When the reaction S(surface) + HCl(g) + 1/2 H2(g) → Cl(surface) + H2S(g) on MoS2 monolayer with Cl on 8.6 S sites per nm² (1.40 nm² surface cell) is calculated with r2SCAN+rVV10 (remark: not checked against measurements; a rebuilt layer, which a real surface needn't reach), the integral reaction energy at this coverage, averaged from zero coverage is 1.18 eV and the coverage-averaged reaction energy, 5.7 nm⁻² → this coverage is 0.59 eV. We ran RPBE//r2SCAN+rVV10 on the reaction 1/2 H2(g) → H(surface) on H/Al(100) with 9.4 H atoms nm⁻² adsorbed on the originally clean surface (1.27 nm² surface cell) (remark: r2SCAN+rVV10 missed its lab check) and found that its integral reaction energy at this coverage, averaged from zero coverage is 0.14 eV and its coverage-averaged reaction energy, 6.3 nm⁻² → this coverage is 0.12 eV. We ran r2SCAN+rVV10 on the reaction N(surface) + 3/2 Cl2(g) → 3 Cl(surface) + 1/2 N2(g) on initially clean GaN(10-10) with 4.1 nm⁻² of N replaced, each by 3 Cl (0.99 nm² surface cell) (remark: not checked against measurements; a rebuilt layer, which a real surface needn't reach) and found that its integral reaction energy at this coverage, averaged from zero coverage is -5.60 eV. We ran rev-vdW-DF2//r2SCAN+rVV10 on the reaction HCl(g) → HCl(surface, split or whole) on initially clean monoclinic HfO2(-111) with 0.8 HCl per nm² adsorbed (1.31 nm² surface cell) (remark: not checked against measurements) and found that its integral reaction energy at this coverage, averaged from zero coverage is -1.92 eV. When the reaction F(g) → F(surface) on F/Cu(111) with 18.2 F atoms nm⁻² adsorbed on the originally clean surface (0.66 nm² surface cell) is calculated with RPBE//r2SCAN+rVV10 (remark: r2SCAN+rVV10 missed its lab check; a rebuilt layer, which a real surface needn't reach), the integral reaction energy at this coverage, averaged from zero coverage is -3.21 eV. We ran RPBE//r2SCAN+rVV10 on the reaction OH(surface) + 1/2 Cl2(g) → Cl(surface) + 1/2 O2(g) + 1/2 H2(g) on β-Si3N4(0001) with 6.0 OH and 6.0 NH per nm², after replacing 0.7 OH per nm² by Cl (1.50 nm² cell) (remark: not checked against measurements; the starting surface has a lower form) and found that its integral reaction energy at this coverage, averaged from zero coverage is 1.74 eV. When the reaction HF(g) → HF(surface, split or whole) on AlN(10-10), with one NH2 on each top Al and one H on each top N, after adsorbing 6.5 HF per nm² (0.93 nm² surface cell) is calculated with HSE06//r2SCAN+rVV10 (remark: not checked against measurements), the integral reaction energy at this coverage, averaged from zero coverage is -1.51 eV and the coverage-averaged reaction energy, 4.3 nm⁻² → this coverage is -1.45 eV. When the reaction HBr(g) → Br(surface) + 1/2 H2(g) on initially clean Ge(100)-p(2×2) with buckled dimers after adsorption of 3.1 Br atoms per nm² (1.28 nm² surface cell) is calculated with rev-vdW-DF2//r2SCAN+rVV10 (remark: r2SCAN+rVV10 missed its lab check on metals), the integral reaction energy at this coverage, averaged from zero coverage is -1.32 eV.